First-principles data

the reaction AlH3(N(CH3)3)* → AlH2(N(CH3)3)* + H* on Rh(111) precovered with 1.3 hfac per nm² (1.57 nm² cell, hfac: hexafluoroacetylacetonate) was studied in harmonic transition-state theory on r2SCAN+rVV10//rev-vdW-DF2 (remark: the same calculation in rev-vdW-DF2 missed its lab check on clean surfaces' barriers; the slab's lower magnetic state isn't used; may be too fast, as any rise to the separated fragments isn't counted), where its log10 of the reactive uptake coefficient at 300 °C, excluding site blocking by the layer equals 0.0. Within r2SCAN+rVV10, the etch step (*Ge)3GeH + H(g) → (*Ge)2GeH2 + *Ge• (H• breaking the Ge-Ge back bond) on H-terminated Ge(111) (one H per surface Ge atom) (computational cell spanning 1.25 nm² in the surface plane) is found to have a length of the newly formed Ge–H bond in the product of 1.55 Å. Cu1 I1 (F-43m) (pure shear stress on the (111) plane in the [1-10] direction) was studied in RPBE, where its true stress in shear at 1.4% strain equals 0.14 GPa, its true stress in shear at 3.5% strain equals 0.36 GPa, its true stress in shear at 7% strain equals 0.71 GPa, its true stress in shear at 10.5% strain equals 1.04 GPa, its true stress in shear at 14% strain equals 1.35 GPa and its true stress in shear at 17.5% strain equals 1.63 GPa. Within DFT-r2SCAN, diffusion of the Si self-interstitial in bulk B20 CoSi (remark: this method missed its lab check; the defect's lowest form includes an antisite, and might come apart) is found to have an Em of 0.80 eV. Within r2SCAN+rVV10, a 3-atom manganese cluster supported on β-Si3N4(10-10) bearing 4.5 NH2 and 4.5 NH per square nanometre (no reaction with the surface) (remark: this method missed its lab check; may include a change of the surface itself; its magnetic state differs between methods) is found to have a heaped or upright minus flat-lying energy difference of -0.03 eV. Within ωB97M-V/SMD//B3LYP-D4, the Ge–Si oxidation reaction between HO2⁻ and the Ge(OH)2F–SiH3 molecular cluster model of SiGe in aqueous solution (explicit solvation by 3 extra waters, 1 molar etchant, oxidation in more than one elementary step) (remark: this method missed its lab check; another path, with a much lower barrier, may be taken instead; ωB97M-V's barriers for Ge and SiGe are far above those from measured etch rates) is found to have a free energy of activation ΔG_act (25 °C, max. rise from reactants or any prior minimum) of 39.5 kJ mol⁻¹ and a log10 k (Eyring, per bond, k in s⁻¹, 25 °C, 1 M etchant) of 5.9. the gas-phase dissociative ionization e⁻ + Sn(OH)(iPr-amd) → Sn(OH)⁺ + iPr-amd + 2 e⁻ (iPr-amd: N,N'-diisopropylacetamidinato) was studied in B2GP-PLYP-D3(BJ)//ωB97X-D3(BJ) (remark: not checked against measurements), where its thermochemical reaction threshold ΔE(0 K) equals 10.44 eV. Within TASK, a Ga vacancy near the interface of Al2O3 on Ga-terminated GaAs(001) (9.0 Å into the GaAs from interface 2, the lower cation-terminated (001) face of GaAs against Al2O3, at a site bonded to 4 As) (remark: one site in one model; the defect moves or rebonds away from this site; not converged with the cell's size; the same calculation in HSE06 missed its lab check) is found to have a trap energy ET − EV for the +1/-2 transition, with respect to the GaAs valence band of 0.28 eV.